Q: What does r²SCAN give for RbSm2CuS4 (Cmcm)?
A: The average Bader volume per Rb atom is 25.9 Å3, the average Bader volume per Sm atom is 17.9 Å3, the average Bader volume per Cu atom is 13.8 Å3 and the average Bader volume per S atom is 30.2 Å3.

Q: What does r²SCAN give for GaZnLaSr (F-43m) (remark: metallic, and in good metals electrons carry most of the heat)?
A: The B/G ratio is 1.61, the P-wave velocity V$_{P}$ is 3.80 km/s, the shear wave velocity is 2.21 km/s, the Debye velocity is 2.45 km/s, the θ$_{Debye}$ is 241 K and the minimum lattice thermal conductivity is 0.50 W/m·K.

Q: What does r2SCAN shifted to the HSE06 gap give for GaCdCuS$_{3}$ (Cm)?
A: The long-wavelength refractive index is 2.52, the electronic contribution to the dielectric constant is 6.35, the refractive index at 589 nm is 2.72, the long-wavelength Δn is 0.068, the birefringence (λ = 589 nm) is 0.252 and the threshold energy for direct absorption of 1 per micrometer is 1.53 eV.

Q: What does r²SCAN give for La2Mg12Pt7 (P-6)?
A: The shortest Mg–Pt distance is 2.60 Å and the shortest La–Pt distance is 3.19 Å.

Q: What does r2SCAN+rVV10 give for Mg$_{2}$KRbAs$_{2}$ (P4mm)?
A: The theoretical minimum direct band gap is 1.75 eV.

Task: estimate the HSE result for wadeite (ZrK$_{2}$Si$_{3}$O$_{9}$).
Answer: theoretical bandgap 6.68 eV

Task: estimate the r2SCAN+rVV10 result for FeNb3Te6 (P6322).
Answer: heat of formation -0.45 eV atom⁻¹

Task: estimate the r²SCAN result for CoMo$_{2}$ (I4/mcm) (remark: With all its spins parallel, the crystal lies 12 meV per spin above this order in r2SCAN, which is far less than in the model. So its spins don't follow the model, and none of these values can be relied on).
Answer: antiferromagnetic-to-paramagnetic transition temperature 180 K, magnetic ordering temperature in the mean-field approximation 304 K, Θ$_{CW}$ -110 K, magnon bandwidth W 228 meV, maximum magnon propagation speed 76 km/s and minimum magnon velocity v$_{min}$ 34 km/s

Q: What does r²SCAN give for PtPd$_{8}$Sb$_{2}$ (C2/m)?
A: The average Bader volume per Pd atom is 15.8 Å3, the average Bader volume per Pt atom is 18.1 Å3 and the average Bader volume per Sb atom is 16.9 Å3.

Task: estimate the r²SCAN result for Zn$_{6}$Au$_{2}$Zr (C2/m).
Answer: λ$_{dip}$ (reflectance) 530 nm and reflectivity at the bottom of the spectral dip 60 %

Task: estimate the r²SCAN result for In$_{3}$AgMg$_{6}$ (P2$_{1}$/m).
Answer: V/N 21.6 Å3/atom

Task: estimate the r2SCAN+rVV10 result for NpSe$_{4}$Cl$_{6}$ (P-1).
Answer: ΔE$_{hull}$ 0.0 meV/atom, cohesive energy of the solid 3.28 eV atom⁻¹, ρ 3.97 g/cc and energy of formation including the spin-orbit interaction -1.129 eV atom⁻¹

Q: What does r2SCAN+U give for WFe$_{2}$Ba$_{3}$O$_{9}$ (P-3m1)?
A: The separation of the two highest valence bands in the VBM spin channel is 0.00 eV.

Task: estimate the r²SCAN result for SnAu$_{4}$La$_{2}$Sb (P-3m1).
Answer: La 5d projected DOS at the Fermi level (states/eV per La atom) 0.52, La 4f projected DOS at the Fermi level (states/eV per La atom) 0.068, Au 5d projected DOS at the Fermi level (states/eV per Au atom) 0.075, Sn 5s projected DOS at the Fermi level (states/eV per Sn atom) 0.035, Sn 5p projected DOS at the Fermi level (states/eV per Sn atom) 0.57 and Sb 5s projected DOS at the Fermi level (states/eV per Sb atom) 0.042

Task: estimate the r²SCAN result for PuCu$_{2}$Ba$_{2}$S$_{5}$ (C2/m).
Answer: occupied Pu 5f band centre relative to the VBM -1.56 eV, per-atom electron population of the occupied S(3p) states 5.0 and occupied S 3p band centre relative to the VBM -2.93 eV

Task: estimate the r²SCAN result for TaAgSe$_{3}$ (Cmcm).
Answer: shortest Ag–Se distance 2.54 Å and shortest Ta–Se distance 2.67 Å